Within HSE, Mg5Pd (space group P4/mmm) is found to have a density of states within about 0.2 eV of the Fermi level of 0.267 states/eV per atom. Within GGA-PBEsol, the (1 0 0) surface plane of tetragonal Au$_2$AgIn (space group I$\bar{4}$m2, #119) (6.1 Å film) is found to have a computed band gap of 0.0 eV. Within HSEsol, the (110) surface of HgPb2Br4 (space group C2/m) (12.7 Å film) is found to have a computed smallest direct gap of 2.503 eV. Within GGA-PBEsol, Ge substituting for Pd (site 1 of 2) in D022 NbPd3 (space group I4/mmm) (3.7% Ge) is found to have a density of states within about 0.4 eV of the Fermi level of 0.495 states/eV per atom. The (0 1 0) surface plane of monoclinic Cd$_4$HgSeTe$_4$ (space group Cm, #8) (9.1 Å film) was studied in LDA, where its electron affinity equals 4.1 eV. The (11-20) surface of Ti2CAs (space group R-3m) (6.3 Å film) was studied in r²SCAN+SOC, where its computed band gap equals 0.0 eV. The (010) surface of Cs2SrSn2Se4 (space group C2/m) (8.5 Å film) was studied in HSE (remark: doubtful: the cells may differ in a second way, such as a distortion that only some of them made, so their differences needn't come from the stated change), where its ionization energy equals 4.5 eV. Within GGA-PBEsol, the (0 0 1) surface plane of monoclinic Pd$_8$AuSn$_2$ (space group C2/m, #12) (12.1 Å film) is found to have a surface energy of 1.5 J/m2. Within LDA, a free-standing 2D crystal of orthorhombic PbSnTe$_2$ (space group Amm2, #38) (1 layer) (remark: doubtful) is found to have an electron affinity of 3.4 eV. A neutral S vacancy (site 3 of 3) in BaSbGaS4 (space group P21/m) (28-atom cell) was studied in N12, where its computed widest gap near the Fermi level equals 1.852 eV and its computed gap between filled and empty levels equals 1.852 eV. Within r²SCAN, an arsenic-for-tellurium substitution (site 1 of 5) in tetragonal Pb$_6$SnSe$_2$Te$_5$ (space group I4mm, #107) (4% As) is found to have a computed gap between filled and empty levels of 0.000 eV. The (10-10) surface of CsIBr2 (space group R-3m) (3.7 Å film) was studied in HSE (remark: doubtful: a label or description may not fit the structure that was computed), where its electron affinity equals 3.5 eV. A free-standing 2D crystal of monoclinic AgAuCl$_4$ (space group C2/c, #15) (2 layers) was studied in TASK, where its electron affinity equals 5.8 eV. monoclinic ZrTiO$_4$ (space group C2/m, #12) was studied in GGA-PBEsol, where its volume equals 13 Å³/atom. Within HSE, the (0 1 0) surface plane of monoclinic SrMn$_2$F$_6$ (space group C2/m, #12) (6.1 Å film) (remark: not the ground state) is found to have a surface energy of 0.4 J/m2. cubic CoHfF$_6$ (space group Fm$\bar{3}$m, #225) was studied in r²SCAN, where its largest spin moment on one atom equals 2.715 μB.